Calculations on the surface reaction H2(ad) → 2 H(ad) on Mo(321) with coadsorbed (CH3)3CN (3.0 nm⁻²) (cell cross-section 1.67 nm^2) with harmonic transition-state theory on RPBE//rev-vdW-DF2 (remark: the layer has a lower arrangement that the search missed; the layer rearranges into a higher form than its reference, and a lower one may exist; the search may have missed a lower arrangement of the layer) yield a log10 kb (s⁻¹ per site, unit coverages) at 300 °C of -2.5 and a log10(reaction probability per collision from the gas) at 300 °C, site blocking by the layer ignored of -5.3.